With r²SCAN, we obtain for CaMg2Au [Cmcm] a hyperbolic spectral bandwidth Δ(ħω) of 0.00 eV and an interband ε_2 averaged over 800–2500 nm of 38.

Calculations on Sc4BCl6 [Pbam] with r²SCAN yield a hyperbolic spectral bandwidth Δ(ħω) of 0.51 eV and an interband ε_2 averaged over 800–2500 nm of 0.96.

With r²SCAN, we obtain for SrMgCu2Ga2 [P-3m1] a hyperbolic spectral bandwidth Δ(ħω) of 0.76 eV and an interband ε_2 averaged over 800–2500 nm of 20.

Calculations on LaSi10 [P63/mmc] with r²SCAN yield a hyperbolic spectral bandwidth Δ(ħω) of 0.00 eV and an interband ε_2 averaged over 800–2500 nm of 53.

Calculations on CuAl2 [I4/mmm] with r²SCAN yield a hyperbolic spectral bandwidth Δ(ħω) of 0.00 eV and an interband ε_2 averaged over 800–2500 nm of 41.

Calculations on Ti4ZnInO2 [P-6m2] with r²SCAN yield a hyperbolic spectral bandwidth Δ(ħω) of 0.00 eV and an interband ε_2 averaged over 800–2500 nm of 42.

With r²SCAN, we obtain for VIrPtZn [P4mm] a hyperbolic spectral bandwidth Δ(ħω) of 0.00 eV and an interband ε_2 averaged over 800–2500 nm of 44.

With r²SCAN, we obtain for Ni7AlSi2 [I4/mmm] a hyperbolic spectral bandwidth Δ(ħω) of 0.00 eV and an interband ε_2 averaged over 800–2500 nm of 55.